First-principles data

Ti3NiPd3As4 in Pm by r²SCAN => occupation n_4s per As atom 1.6, barycentre of the filled part of the As 4s band referenced to the Fermi energy -12.13 eV, occupation n_4p per As atom 3.8, barycentre of the filled part of the As 4p band referenced to the Fermi energy -4.26 eV
Ni2Cu5Zn5 in C2/m by r²SCAN => interband imaginary permittivity ε″ at 3 eV 9.6, interband imaginary permittivity ε″ at 5 eV 7.3